The (001) surface of C54 TiGe2 [Fddd] (11.0 Å film) was studied in r²SCAN (remark: doubtful: it includes the strain energy of another functional's geometry), where its specific surface energy equals 1.68 J/m^2.
The (001) surface of orthorhombic CaTiO3 [Pnma] (8.0 Å film) was studied in GGA-PBEsol, where its specific surface energy equals 1.11 J/m^2.
The (11$\bar{2}$0) facet of ordered PbS$_{0.5}$Se$_{0.5}$ [#166] (thickness t = 8.5 Å) was studied in GGA-PBE (remark: doubtful: it includes the strain energy of another functional's geometry), where its specific surface energy equals 0.23 J/m^2.
The (110) facet of bcc chromium metal (thickness t = 16.1 Å) was studied in ADP (force field), where its specific surface energy equals 2.20 J/m^2. In experiments on Cr (bcc, Im-3m), the mean surface energy is 2.2 J/m².
Within GGA-PBEsol, the (010) surface of MnP-type PtGe [Pnma] (7.4 Å film) is found to have a specific surface energy of 1.39 J/m^2.
The (100) facet of Cu$_{2}$Ge$_{2}$Th [#139] (thickness t = 8.3 Å) was studied in GGA-PBEsol, where its specific surface energy equals 1.64 J/m^2.
Within GGA-PBEsol, the (0001) facet of Fe$_{3}$Re [#194] (thickness t = 4.0 Å) (remark: doubtful) is found to have a specific surface energy of 3.24 J/m^2.
The (11$\bar{2}$0) facet of alpha-NaFeO2-type potassium bismuth sulfide (thickness t = 6.1 Å) was studied in GGA-PBEsol, where its specific surface energy equals 0.58 J/m^2.
Within SevenNet-l3i5 (machine-learned potential), the (010) surface of In3AlP4 [Cm] (10.3 Å film) is found to have a specific surface energy of 0.63 J/m^2.
The (100) surface of FeRh2Sb [I4/mmm] (6.1 Å film) was studied in MACE-MPA-0 (machine-learned potential), where its specific surface energy equals 1.46 J/m^2.
Within DFT-LDA, the (11$\bar{2}$0) facet of ordered CdS$_{0.5}$Se$_{0.5}$ [#166] (thickness t = 7.9 Å) (remark: doubtful: it includes the strain energy of another functional's geometry) is found to have a specific surface energy of 0.78 J/m^2.
Within rSCAN, the (11$\bar{2}$0) facet of AlCu [#187] (thickness t = 9.8 Å) (remark: doubtful: it includes the strain energy of another functional's geometry) is found to have a specific surface energy of 1.15 J/m^2.
Within GGA-PBEsol, the (010) facet of ordered Cd$_{0.75}$Zn$_{0.25}$Te [#8] (thickness t = 4.5 Å) is found to have a specific surface energy of 0.22 J/m^2.
The (11-20) surface of Ga4C3 [R-3m] (6.7 Å film) was studied in GGA-PBE (remark: doubtful: it includes the strain energy of another functional's geometry), where its specific surface energy equals 1.15 J/m^2.
The (100) facet of ordered PbS$_{0.8}$Te$_{0.2}$ [#12] (thickness t = 12.4 Å) was studied in DFT-LDA (remark: doubtful: it includes the strain energy of another functional's geometry), where its specific surface energy equals 0.48 J/m^2.
The (110) facet of Ni$_{3}$Pt [#123] (thickness t = 5.6 Å) was studied in EAM (force field), where its specific surface energy equals 2.22 J/m^2.
Within GGA-PBEsol, the (100) facet of AlIn$_{2}$N$_{5}$Sc$_{2}$ [#12] (thickness t = 4.6 Å) is found to have a specific surface energy of 2.48 J/m^2.
The (0001) facet of quartz (silicon dioxide) [#152] (thickness t = 9.2 Å) was studied in SevenNet-0+D3(BJ) (machine-learned potential), where its specific surface energy equals 2.42 J/m^2. When SiO2 (quartz, P3121) is measured, the mean surface energy is 0.78 J/m² (powder).
The (10$\bar{1}$0) facet of wurtzite gallium(III) nitride (thickness t = 5.5 Å) was studied in Stillinger-Weber (force field), where its specific surface energy equals 2.09 J/m^2.
The (010) surface of M'-YTaO4 [P2/c] (11.1 Å film) was studied in SevenNet-l3i5+D3(BJ) (machine-learned potential), where its specific surface energy equals 0.91 J/m^2.
The (110) facet of L10 CuNi [#123] (thickness t = 14.0 Å) was studied in GGA-PBEsol, where its specific surface energy equals 2.26 J/m^2.
Within BLYP, the (11-20) surface of Ti2NO [R-3m] (9.0 Å film) (remark: doubtful: it includes the strain energy of another functional's geometry) is found to have a specific surface energy of 1.89 J/m^2.
The (010) facet of Li$_{2}$N$_{4}$SbTa [#12] (thickness t = 6.1 Å) was studied in PET-OMAD-S (machine-learned potential), where its specific surface energy equals 1.83 J/m^2.
The (100) surface of Mn2AlB2 MAB phase [Cmmm] (10.1 Å film) was studied in SevenNet-l3i5 (machine-learned potential), where its specific surface energy equals 2.66 J/m^2.
Within GGA-PBE, the (100) facet of ordered ZrSi$_{0.5}$Ge$_{0.5}$ [#31] (thickness t = 7.6 Å) (remark: doubtful: it includes the strain energy of another functional's geometry) is found to have a specific surface energy of 1.63 J/m^2.
The (100) facet of silver(I) selenide [#19] (thickness t = 9.0 Å) was studied in MACE-MPA-0+D3(BJ) (machine-learned potential), where its specific surface energy equals 0.63 J/m^2.
Within GGA-PBE, the (10$\bar{1}$0) facet of In$_{2}$La$_{3}$Sc [#164] (thickness t = 9.6 Å) is found to have a specific surface energy of 0.85 J/m^2.
The (11$\bar{2}$0) facet of CMoNTa [#187] (thickness t = 7.3 Å) was studied in r²SCAN, where its specific surface energy equals 2.69 J/m^2.
Within GGA-PBE, the (110) facet of Cu$_{3}$Ni [#47] (thickness t = 6.1 Å) (remark: doubtful: it includes the strain energy of another functional's geometry) is found to have a specific surface energy of 1.84 J/m^2.
The (001) surface of PdNi2 [C2/c] (8.4 Å film) was studied in EAM (force field), where its specific surface energy equals 1.56 J/m^2.
The (001) facet of manganese metal [#225] (thickness t = 3.5 Å) was studied in GGA-PBE (remark: doubtful), where its specific surface energy equals 3.31 J/m^2.
The (001) facet of Mo$_{5}$Ti$_{2}$ [#12] (thickness t = 13.9 Å) was studied in EAM (force field), where its specific surface energy equals 2.57 J/m^2.